DFT results

We ran DFT (PBEsol) on a neutral N vacancy (next to 2 Ge and 2 Sn) in Sn2Ge3SiN8 (Imm2) (28-atom cell, from the pure elements) and found that its defect formation energy is 1.6 eV.
We ran optB88-vdW on a neutral vacancy on the mercury sublattice (site 1 of 2) in Cd4Hg2Se5Te (#156) (48-atom cell, from the pure elements) (remark: doubtful: it includes the strain energy of another functional's geometry) and found that its defect formation energy is 1.4 eV.
We ran r2SCAN+D3(BJ) on neutral silicon on the tin site (4-fold site) in Ge2N8SiSn3 (#8) (28-atom cell, from the pure elements) (remark: doubtful: the cell isn't fully relaxed) and found that its defect formation energy is -1.7 eV.
When a neutral vacancy on the hafnium sublattice (7-fold site) in Hf5Sn4 (#193) (36-atom cell, Hf-rich) is calculated with DFT (PBEsol), the defect formation energy is 1.9 eV.
We ran r2SCAN meta-GGA on a neutral Al vacancy (site 1 of 2) in In2Al2N3P (P3m1) (32-atom cell, from the pure elements) and found that its defect formation energy is 4.7 eV.
When a neutral vacancy on the antimony sublattice (site 2 of 2) in Bi2SSb2Te5 (#8) (30-atom cell, from the pure elements) is calculated with HSE06+D3(BJ) (remark: doubtful: it includes the strain energy of another functional's geometry), the defect formation energy is 2.8 eV.
When a neutral vacancy on the gallium sublattice (site 1 of 7) in As4BGa7Sb4 (#1) (32-atom cell, from the pure elements) is calculated with r2SCAN+D3(BJ)+SOC (remark: doubtful: it includes the strain energy of another functional's geometry), the defect formation energy is 2.0 eV.
We ran r2SCAN+D3(BJ)-ATM on neutral rhodium on the tin site (7-fold site) in Rh3Sn7 (#229) (40-atom cell, Rh-rich) (remark: doubtful) and found that its defect formation energy is -0.5 eV.
We ran MACE-MPA-0 (machine-learned potential) on a neutral vacancy on the scandium sublattice (next to 1 As, 2 Se and 3 Te) in As2Sc6SeTe3 (#12) (36-atom cell, from the pure elements) and found that its defect formation energy is 1.1 eV.
When the neutral potassium self-interstitial in Br2K2ORb2 (#139) (35-atom cell, from the pure elements) is calculated with r2SCAN meta-GGA (remark: doubtful), the defect formation energy is 1.6 eV.
We ran PET-MAD-S 1.6 (machine-learned potential) on the neutral titanium self-interstitial in PdTi5 (#123) (24-atom cell, Ti-rich) and found that its defect formation energy is 2.8 eV.
We ran TM on the neutral hydrogen interstitial in AsBa2BiHg (#9) (30-atom cell, from the pure elements) (remark: doubtful: it includes the strain energy of another functional's geometry) and found that its defect formation energy is 0.5 eV.
When a neutral vacancy on the cobalt sublattice in Co2SrZn3 (#191) (36-atom cell, from the pure elements) is calculated with r2SCAN meta-GGA, the defect formation energy is -0.5 eV.
We ran r2SCAN-L on a neutral vacancy on the palladium sublattice in PdTa3 (#223) (32-atom cell, Pd-rich) (remark: doubtful: it includes the strain energy of another functional's geometry) and found that its defect formation energy is 3.7 eV.
We ran r2SCAN meta-GGA on a neutral vacancy on the nitrogen sublattice (site 1 of 3) in N5Sc6 (#12) (33-atom cell, Sc-rich) and found that its defect formation energy is 0.4 eV.
When a neutral vacancy on the antimony sublattice (site 2 of 2) in Al3As2InSb2 (#160) (32-atom cell, from the pure elements) is calculated with HSE06 hybrid DFT (remark: doubtful: it includes the strain energy of another functional's geometry), the defect formation energy is 3.9 eV.